Calculated properties

Calculations on Ba3SbI3 in R3c with r2SCAN+rVV10 yield a magnetization M of 0.00 μ_B/atom.